clean, 2×1-reconstructed (001) face of silicon, band of the antisymmetric deformation of CH3 bonded to Ge (2 modes per cell) at the reacting site after the step GeH3CH3(g) → GeH2CH3* + H* (at the two atoms of one dimer (bare Si and bare Si)), 2.4 nm² per periodic cell by r²SCAN+rVV10 (remark: the product may have lower forms) => intensity-weighted harmonic frequency ΣI_iω_i/ΣI_i 1445 cm⁻¹, harmonic frequency with H replaced by D 1044 cm⁻¹
4H-silicon carbide, Si-S pair (SiC–SC), 4H polytype, charge 0, C1 symmetry, local vibrational mode: the 3rd highest of 3, in a phonon gap by RPBE at r²SCAN's lattice (remark: its lab check passed, but had no case like this) => ν_harm 642 cm⁻¹
hydroxylated m-ZrO2(-111) with 4.5 bridging OH/nm², band of the bend of OH bonded to two Zr (the lower in wavenumber of 2 such; one mode per cell) at the reacting site before the step O-HfCl3* + H2O → O-HfCl2(OH)* + HCl (earlier: HfCl4 binds at O-H and loses Cl as HCl), 1.3 nm² per periodic cell by rev-vdW-DF2 (remark: such values missed their lab check in r2SCAN+rVV10) => ν̃_harm 709 cm⁻¹
bare Mo(110), band of the rock of CH3 bonded to N (mixed with the antisymmetric N-C stretch of CH3 bonded to N; the 4th highest in wavenumber of 4 such; one mode per cell) at the reacting site after the step SiMe3(NMe2) → SiMe3* + NMe2*, 1.1 nm² cell by rev-vdW-DF2 (remark: such values missed their lab check in r2SCAN+rVV10; the product may have lower forms) => ν̃_harm 995 cm⁻¹
pristine Ru(0001) slab, band of the C-O stretch of CO bonded to W (mixed with the C-O stretch of CO bonded to Ru; the lower in wavenumber of 2 such; one mode per cell) at the reacting site after the step W(CO)5* → W(CO)4* + CO* (earlier: W(CO)6 dissociates at its bond to CO), 1.0 nm² per periodic cell by r²SCAN+rVV10 (remark: such values missed their lab check in r2SCAN+rVV10; the product may have lower forms) => ν̃_harm 2052 cm⁻¹
α-cristobalite SiO2(101) surface with 4.9 single silanol groups per nm², band of the O-H stretch of hydrogen-bonded OH bonded to Si (the lower in wavenumber of 2 such; one mode per cell) at the reacting site before the step Ta-O-H* + HfCl4 → Ta-O-HfCl3* + HCl (earlier: TaCl5 binds at O-H and loses Cl as HCl, then H2O replaces the grafted group's Cl with OH, releasing HCl (four times)), 1.6 nm² per periodic cell by r²SCAN+rVV10 (remark: such values missed their lab check in r2SCAN+rVV10) => ν̃_harm 3094 cm⁻¹, harmonic frequency with H replaced by D 2263 cm⁻¹
hexagonal gallium nitride, vacancy-Si pair (VGa–SiGa), charge -1, C1 symmetry, further mode above the host's phonon bands: the 2nd highest of 2 calculated, largest on an N with 3 Ga as neighbours by r2SCAN (remark: the defect has a further local mode, which wasn't calculated) => ν_harm 774 cm⁻¹
cubic BAs (space group F-43m), Si on As's site next to interstitial H, charge 0, Cs symmetry, local vibrational mode: the 3rd highest of 9 by HSE06 at r²SCAN's lattice => harmonic wavenumber for a supercell of 64 lattice sites with single-k-point sampling 800 cm⁻¹
β-Si3N4(0001) with 6.0 NH2 and 6.0 NH per nm², band of the less bonded N-H stretch of hydrogen-bonded NH2 bonded to Hf and Si (one mode per cell) at the reacting site before the step N-HfCl3* + N2H4 → N-HfCl2(NHNH2)* + HCl (earlier: HfCl4 binds at N-H and loses Cl as HCl), 1.5 nm² cell by PBEsol (remark: such values missed their lab check in r2SCAN+rVV10) => ν̃_harm 3369 cm⁻¹
ferroelectric orthorhombic hafnium oxide, Si-C pair (SiHf–CO), charge +2, at a 4-fold site of O, C1 symmetry, local vibrational mode: the highest of 3, shared by the defect's C and Si by PBEsol at r²SCAN's lattice (remark: its lab check passed, but had no case like this; the structure may be metastable in r2SCAN) => harmonic wavenumber for a supercell of 96 lattice sites with single-k-point sampling 944 cm⁻¹
bare (0001) surface of α-Al2O3, band of the antisymmetric C-H stretch of CH3 bonded to N (mixed with the antisymmetric C-H stretch of CH3 bonded to Si; the higher in wavenumber of 2 such; 2 modes per cell) at the reacting site after the step SiMe2(NMe2)2 → SiMe2(NMe2)* + NMe2*, 1.4 nm² per periodic cell by PBEsol (remark: such values missed their lab check in r2SCAN+rVV10; other bonds also changed, which the equation doesn't show; the product may have lower forms) => intensity-weighted harmonic frequency ΣI_iω_i/ΣI_i 3041 cm⁻¹
a-InGaZnO4 (6.9 OH/nm²), loss peak (mostly the antisymmetric C-H stretch of CH3 bonded to C) in the infrared difference spectrum (after less before, reacting groups only, field normal to the surface, 20 cm-1 line width) of the step O-SiH2(NHtBu)* + H2O → O-SiH2(OH)* + tBuNH2 (earlier: SiH2(NHtBu)2 binds at O-H and loses NHtBu as tBuNH2), 1.2 nm² per periodic cell by r²SCAN+rVV10 (remark: such values missed their lab check in r2SCAN+rVV10; one small patch, and a learned potential made the glass; the product may have lower forms) => ν̃_harm 3064 cm⁻¹
cubic cadmium telluride, H-P pair (H_i–P_Te), charge 0, C3v symmetry, local vibrational mode: the 3rd highest of 4, 2-fold degenerate by RPBE at r²SCAN's lattice (remark: the structure may be metastable in r2SCAN) => harmonic wavenumber for a supercell of 64 lattice sites with single-k-point sampling 288 cm⁻¹
zinc-blende SiGe, F-P pair (F_i–P_Ge), an ordered alloy, charge 0, C3v symmetry, local vibrational mode: the 3rd highest of 5, mostly of atoms other than the defect's F and P, 2-fold degenerate by RPBE at r²SCAN's lattice => harmonic wavenumber for a supercell of 64 lattice sites with single-k-point sampling 420 cm⁻¹
W(110) covered by half a monolayer of O in 3-fold hollow sites with (2×1) periodicity, band of the rock of CH3 bonded to Si (the highest in wavenumber of 3 such; 3 modes per cell) at the reacting site after the step SiMe3(NMe2) → SiMe3* + NMe2*, 1.1 nm² per periodic cell by r²SCAN+rVV10 (remark: such values missed their lab check in r2SCAN+rVV10; the product may have lower forms) => intensity-weighted harmonic frequency ΣI_iω_i/ΣI_i 844 cm⁻¹, harmonic frequency with H replaced by D 703 cm⁻¹
zinc-blende AlAs (space group F-43m), O on As's site, charge -1, Cs symmetry, local vibrational mode: the 3rd highest of 8, mostly of atoms other than the defect's O, in a phonon gap by HSE06 at r²SCAN's lattice (remark: its lab check passed, but had no case like this) => harmonic wavenumber for a supercell of 64 lattice sites with single-k-point sampling 295 cm⁻¹
wurtzite zinc oxide (space group No. 186), vacancy-N pair (VZn–NO), charge -2, Cs symmetry, local vibrational mode: the 3rd highest of 3, in a phonon gap by RPBE at r²SCAN's lattice (remark: its lab check passed, but had no case like this) => ν_harm 322 cm⁻¹
B1 magnesium oxide, Na-N pair (NaMg–NO), charge +4, Cs symmetry, local vibrational mode: the 2nd highest of 3 by HSE06 at r²SCAN's lattice (remark: its lab check passed, but had no case like this) => ν_harm 899 cm⁻¹
rutile titanium dioxide, H-Mg pair (H_i–Mg_Ti), charge -1, C1 symmetry, local vibrational mode: the highest of 2, mainly a stretch of O-H by PBEsol at r²SCAN's lattice (remark: the perfect host has unstable modes in r2SCAN) => ν_harm 3346 cm⁻¹